Simulation summary

Sr<sub>4</sub>Bi<sub>2</sub>Te<sub>3</sub>I<sub>2</sub> (R-3m, #166)
functional: optB86b-vdW
net magnetic moment: 0.00 μB/atom

Ac<sub>2</sub>GeBr (R-3m, #166)
functional: r²SCAN+rVV10
net magnetic moment: 0.00 μB/atom

Zn2Al3Sb3Se2 (C2)
functional: HSE06 hybrid DFT
net magnetic moment: 0.00 μB/atom

Ac2OsTe (R-3m)
functional: r2SCAN meta-GGA
net magnetic moment: 0.00 μB/atom

CsKLa<sub>2</sub>O<sub>4</sub> (Pm, #6)
functional: GGA-PBEsol
net magnetic moment: 0.00 μB/atom

Ti<sub>4</sub>GaAlN<sub>2</sub> (P-6m2, #187)
functional: r2SCAN meta-GGA
net magnetic moment: 0.00 μB/atom

NaBe<sub>4</sub>AlP<sub>4</sub> (I-4m2, #119)
functional: r²SCAN+rVV10
net magnetic moment: 0.00 μB/atom

BiPtI (P4/nmm, #129)
functional: r²SCAN+D4
net magnetic moment: 0.00 μB/atom